Calculated properties

MACE-MPA-0 (machine-learned potential) gives neutral Ba on the Y site in BaYCu2Ge2 (P-3m1, No. 164) (supercell size: 24 atoms, reference: pure elements) a formation enthalpy of 2.36 eV. HISS predicts that a neutral vacancy on the S sublattice (next to 2 Mo and 1 Ta) in ZrTa2MoS8 (Pmm2, No. 25) (simulation box of 24 atoms) has a total magnetic moment per cell of 2.271 μB and a largest single-site spin moment (m_max) of 0.404 μB. r²SCAN predicts that FeCo2SiGe (Pmma, No. 51) has a total magnetic moment per atom of 0.64 μB per atom. BEEF-vdW gives neutral Mn on the Ni site in Mn3Fe3Ni (R3m, No. 160) (simulation box of 28 atoms) (remark: doubtful: the cells may be in different spin or electronic states, so their differences needn't come from the stated change) an electronic density of states near the Fermi level (within about 0.4 eV) of 1.241 states/eV per atom, a spin polarization near the Fermi level of -18.34 % and a total magnetic moment per cell of 42.15 μB. GGA-PBEsol predicts that Ag3AuSn4 (Cmce, No. 64) has a theoretical energy gap of 0.00 eV. r²SCAN gives the (100) surface of ScCuB (Cmcm, No. 63) (film thickness 5.1 Å) a γ_surf of 2.34 J/m². HSE predicts that Mg3ZnAl (C2/m, No. 12) (remark: doubtful: it includes the strain energy of another functional's geometry) has a ΔHf of 0.02 eV per atom. r2SCAN+SOC predicts that Au substituting for Rh in Rh4GaAl3 (P4/mmm) (1 in 16) has an electronic density of states near the Fermi level (within about 0.4 eV) of 0.425 states/eV per atom. PET-MAD-S 1.6 (machine-learned potential) predicts that Ti incorporated on the Ta sublattice in Ta2CoAl3 (R-3m, No. 166) (1 of 8 replaced) has an energy of substitution of -0.02 eV. PBEsol+DMFT predicts that a 2D slab of alpha-RuI3 (R-3, No. 148) (1 monolayer) has a maximum long-time d-shell magnetic moment in the paramagnetic phase of 0.720 μB, a maximum equal-time d-shell moment of 1.486 μB and a QP mass enhancement of 1.999. PET-OMat-S (machine-learned potential) predicts that the (100) surface of Ti6Ni2N (C2/m, No. 12) (film thickness 5.0 Å) has a γ_surf of 2.14 J/m². r²SCAN predicts that neutral Pd on the Y site in Y2PdGe2 (P4/mbm, No. 127) (supercell size: 30 atoms, reference: pure elements) has a formation enthalpy of 1.96 eV. rVV10 predicts that a 2D slab of α-Nb3Br8 (2-layer) has a work function of 4.63 eV. vdW-DF2 predicts that the (311) surface of purple plague (AuAl2) (film thickness 9.1 Å) has an electronic density of states near the Fermi level (within about 0.2 eV) of 0.476 states/eV per atom. HSE predicts that a neutral Nb vacancy in TiMo2NbC4 (P-1) (32-atom cell, from the pure elements) (remark: doubtful: it includes the strain energy of another functional's geometry) has a formation enthalpy of 4.94 eV. r²SCAN gives the (101) surface of Nb5Cr4Fe (P4/mmm, No. 123) (film thickness 9.0 Å) a work function of 3.87 eV. r²SCAN gives Br incorporated on the O sublattice in pyrite-type MgO2 (1 of 32 replaced) an energy of substitution of 3.80 eV. r²SCAN predicts that Ge incorporated on the Al sublattice in LaAg3Al (I4mm, No. 107) (1 of 5 replaced) has a cell length a of 4.594 Å, a cell parameter along the c axis of 10.42 Å, an average distance from the impurity site to the 5 nearest atoms of 2.672 Å and a ΔV_atom/V_atom of 0.083 %. HSEsol predicts that Gd incorporated on the Y sublattice (next to 3 Si and 3 Te) in Y8Si3PTe4 (R-3m, No. 166) (1 of 16 replaced) has a total magnetic moment per cell of 7.023 μB and a largest single-site spin moment (m_max) of 7.088 μB. SG4 predicts that the (101) surface of ScZr2Zn3 (P4/mmm, No. 123) (film thickness 12.4 Å) has a theoretical energy gap of 0.00 eV. SevenNet-0+D3(BJ) (machine-learned potential) gives P substituting for Te (site 5 of 6) in MgCd2Te3 (P3m1) (1 in 18) an energy of substitution of 1.09 eV. r²SCAN predicts that the (11-20) surface of KCuTe (P-6m2, No. 187) (film thickness 15.4 Å) has an electron affinity (EA) of 2.39 eV. r²SCAN predicts that a 2D slab of ordered HfS1.5Se0.5 has an electron affinity (EA) of 5.00 eV. BLYP gives the (0001) surface of D019 WIr3 (P63/mmc) (6.6 Å film) a γ_surf of 1.86 J/m².